Simulation summary

Task: estimate the DD-r2SCAN result for Os at the Zn position in wurtzite zinc oxide (in its lowest form at each charge) (remark: not checked against measurements).
Answer: relaxation volume in charge state +2 with the Fermi level at the valence band maximum 10.8 Å^3, relaxation volume for q = +2, EF at the CBM 15.8 Å^3, dΔE_f/dε for (001) in-plane biaxial strain (positive in tension), q = +2, εF = 0 at the VBM -183 meV/% and strain coefficient of the formation energy for uniaxial stress along [100], tension positive, charge state q = +2, EF = VBM -50 meV/%

Q: What does PBEsol on HSE06 geometries give for Ga at the Al position next to La at the Al position in alpha-alumina (charge +2, spin 1, about C1 symmetry, nucleus: La with 10 O at 2.14 to 3.01 Å, part of the defect, 4.19 Å from the atom with the most spin)?
A: The site spin magnetisation (Voronoi-cell integration) is 0.061 electrons.

Q: What does HSE06 on r2SCAN geometries give for an O atom (bonded to 2 In and 2 Zn; 2.84 Å from the defect) at two interstitial H from a split H2 (charge 0; as one H on metal and a hydroxyl; the metals nearest to either H are Zn at 1.6 Å, Zn at 2.4 Å, Zn at 2.5 Å, In at 2.6 Å and In at 2.7 Å) in amorphous In-Zn oxide (In:Zn = 1:5) (remark: such values missed their lab check; a learned potential made the glass; includes a lasting rearrangement of the glass)?
A: The nuclear quadrupole coupling constant C_Q of ¹⁷O is 4.10 MHz.

Q: What does r2SCAN give for an O atom (bonded to 3 Ga and 1 Zn at 1.92 to 2.10 Å) in amorphous Ga-Zn mixed oxide with a molar Ga-to-Zn ratio of 1:1 (defect-free, quenched sample 3) (remark: such values missed their lab check; a learned potential made the glass)?
A: The nuclear quadrupole coupling constant C_Q of ¹⁷O is -3.04 MHz and the quadrupolar asymmetry is 0.54.

Task: estimate the HSE06 result for Sb on Zn's site in MgZn7Se8 in F-43m (an ordered alloy, on the 4b site with 4 Se neighbours at a mean 2.47 Å).
Answer: q_max (stable charge states) 2 e

Q: What does r2SCAN-D4//ωB97X-D3(BJ) give for the gas-phase dissociative ionization e⁻ + Pt(OH)(dmap) → Pt(OH) + dmap⁺ (rearranged) + 2 e⁻ (dmap: 1-dimethylamino-2-propoxo) (remark: not checked against measurements)?
A: The 0 K thermochemical threshold energy is 8.59 eV.

Task: estimate the RPBE ΔSCF on r2SCAN+rVV10 geometries result for an N atom (in C3H10NSi; bonded to H and Si, and to Si of the surface) of reacted SiMe3(NHSiMe3) (split into C3H9Si (on Si) and C3H10NSi (on Si)) on bare NiSi (010) substrate (Pnma axes, b < a, c) (coverage 0.44 per nm²) (remark: not checked against measurements; the thin slab distorts; the surface is metastable, as it has a lower form; other products may be lower).
Answer: core-level N 1s binding-energy shift (relative to N bonded to H and 2 Si in gaseous SiMe3(NHSiMe3), after adding the adsorbate-free surface's work function) -1.25 eV

Task: estimate the PBE0-D3(BJ)//ωB97X-D3(BJ) result for the gas-phase dissociative ionization e⁻ + Hf(NiPr2)(OMe)3 → Hf(OMe)3 + NiPr2⁺ (rearranged) + 2 e⁻ (remark: not checked against measurements).
Answer: 0 K thermochemical threshold energy 8.45 eV